Task: estimate the r2SCAN+rVV10 result for the (010) surface plane of orthorhombic TlSn3Te4 (Cmmm, no. 65).
Answer: surface energy 0.34 J/m2

Task: estimate the r2SCAN+rVV10 result for the (10-11) surface of S (R-3).
Answer: surface energy 0.15 J/m2

Q: What does r2SCAN give for the (0001) surface plane of hexagonal Mg2IrAl (P6_3/mmc, no. 194)?
A: The surface energy is 0.91 J/m2.

Task: estimate the r2SCAN+rVV10 result for the (100) surface plane of orthorhombic Cd4TeSe3 (Pmm2, no. 25).
Answer: surface energy 0.44 J/m2

Q: What does r2SCAN give for the (110) surface plane of tetragonal Mn4FeAl5 (P4/mmm, no. 123)?
A: The surface energy is 1.75 J/m2.

Q: What does r2SCAN+rVV10 give for the (100) surface plane of monoclinic SnTe5 (P2/m, no. 10)?
A: The surface energy is 0.34 J/m2.

Q: What does r2SCAN give for the (0001) surface of Ti4GeC3 (P63/mmc)?
A: The surface energy is 2.61 J/m2.

Task: estimate the r2SCAN result for the (0001) surface plane of trigonal Mo2C (P-31m, no. 162).
Answer: surface energy 2.98 J/m2

Task: estimate the r2SCAN result for the (001) surface of TaNbO4 (P21).
Answer: surface energy 1.24 J/m2

Q: What does r2SCAN give for the (151) surface plane of orthorhombic Mg2ZrIn3 (Cmmm, no. 65)?
A: The surface energy is 0.91 J/m2.

Q: What does r2SCAN give for the (133) surface plane of orthorhombic Rb2Au4Cd5 (Fmmm, no. 69)?
A: The surface energy is 0.43 J/m2.

Q: What does r2SCAN give for the (111) surface plane of cubic Zr3Al3C (Fd-3m, no. 227)?
A: The surface energy is 1.63 J/m2.